CdI2 on SnS2 | HSE06 with r²SCAN's spin-orbit shift | calculated bandgap of the bottom layer 2.46 eV | calculated bandgap of the top layer 3.12 eV
BiTeCl on TeO2 | HSE06 with r²SCAN's spin-orbit shift | calculated bandgap of the bottom layer 3.67 eV | calculated bandgap of the top layer 1.54 eV